Computed values

Compound & Symmetry & Functional & QSGW direct band gap [eV] \\
\hline
K3TeF & Pm-3m & QSGW & 5.34 \\
magnesium cadmium telluride Mg$_2$CdTe$_3$ & Cmc2$_1$ & QSGW & 3.76 \\
ZnSbO$_3$F & Cm & QSGW & 4.94 \\